Sn₂ZrS₅Se (space group Cm), two-dimensional (2D) nanosheet, 1 ML
functional: HSE06+D3
ionization potential: 6.77 eV

zirconium cobalt germanide (Zr₄Co₇Ge₆) (space group Im3̄m), neutral Zr vacancy defect, 34-site supercell
functional: GGA-PBEsol
density of states within about 0.4 eV of the Fermi level: 0.585 states/eV per atom

potassium molybdenum arsenide (K₂Mo₃As₃) (space group P6̄m2), neutral H in an interstitial position, 32-site supercell
functional: rev-vdW-DF2
density of states within about 0.4 eV of the Fermi level: 0.468 states/eV per atom

Bi₂PoSe₂ (space group R3m), two-dimensional (2D) nanosheet, 2L
functional: HISS
mean electron effective mass: 0.10 electron masses

La-Co-Au compound La₅CoAu₂ (space group Pbam), (010) surface, thickness t = 6.2 Å
functional: r²SCAN
surface energy: 0.93 J/m²

magnesium lutetium titanium oxide (MgLu₂TiO₆) (space group R3̄)
functional: GGA-PBEsol
formation energy: -3.25 eV per atom

Mg3ZnAl3 (space group P63/m), (10-10) surface, 13.7 Å film
functional: GGA-PBEsol
work function: 3.83 eV

lanthanum iridium copper phosphide (La₂Ir₃CuP₄) (space group P4̄m2), neutral B in an interstitial position, 30-site supercell
functional: v2-sregTM
density of states within about 0.4 eV of the Fermi level: 0.351 states/eV per atom